First-principles data

Crystal, Symmetry, Case, Method, Density [g/cm³], Cohesive energy [eV/atom], States at Fermi level [per eV per atom]
SnScLi, No. 194, nonmagnetic calculation, DFT (r2SCAN), 4.69, 3.60, 0.282